DFT results

Task: estimate the transition-state theory on optB88-vdW//r²SCAN+rVV10 result for bis(ethylcyclopentadienyl)ruthenium adsorbed on a full inhibitor layer of pivalic acid (bound by tBuCOOH → C5H9O2* + ½ H2; 3.8 per nm²), less one molecule per cell, on bare Ru(0001) (1.57 nm² cell) (remark: not checked against measurements; the inhibitors move aside, over an unknown barrier; with estimated vibrations).
Answer: log10(k$_{des}$/s⁻¹) for molecular desorption at 150 °C 9.9, log10(k$_{des}$/s⁻¹) for molecular desorption at 250 °C 11.6 and log10(k$_{des}$/s⁻¹) for molecular desorption at 350 °C 12.6

Q: What does HSE06-D3(BJ)//r²SCAN+rVV10 with a CCSD(T) cluster correction give for the etch step (*O)3Si(OH) + HF(g) + NH3(g) → (*O)2SiF(OH) + *OH + NH3(g) (HF breaking the Si-O back bond, with NH3 as the proton's relay) on α-quartz SiO2(10-10) with 7.6 vicinal silanols per nm² (1.31 nm² cell) (remark: not checked against measurements; a better way to the gas may need less)?
A: The desorption energy of the gas-phase product is 0.45 eV.

Task: estimate the rev-vdW-DF2//r²SCAN+rVV10 result for bis(ethylcyclopentadienyl)ruthenium adsorbed on a full inhibitor layer of (dimethylamino)trimethylsilane (bound by SiMe3(NMe2) → SiC5H14N* + ½ H2; 2.0 per nm²), less one molecule per cell, on clean tungsten (110) surface (simulation cell cross-section 1.48 nm²) (remark: not checked against measurements).
Answer: E$_{ads}$ of the molecule (negative = bound) -1.16 eV

Q: What does HSE06 give for a Si dangling bond (backed by two Si and one Ge) with added H near the interface of HfO2/SiO2 on Si0.75Ge0.25(001) strained to Si (distance into Si$_{0.75}$Ge$_{0.25}$ from interface 1: 0.5 Å (upper (001) face of Si$_{0.75}$Ge$_{0.25}$, SiO$_{2}$ overlayer)) (remark: one site in one model; a lower structure may be missing; this method missed its lab check)?
A: The binding energy (positive if bound) relative to interstitial H 6.6 Å into the Si0.75Ge0.25 (Fermi level at the VBM of Si0.75Ge0.25) is 2.27 eV, the binding energy (positive if bound) relative to interstitial H 6.6 Å into the Si0.75Ge0.25 (Fermi level at mid-gap of Si0.75Ge0.25) is 2.72 eV and the binding energy (positive if bound) relative to interstitial H 6.6 Å into the Si0.75Ge0.25 (Fermi level at the CBM of Si0.75Ge0.25) is 2.01 eV.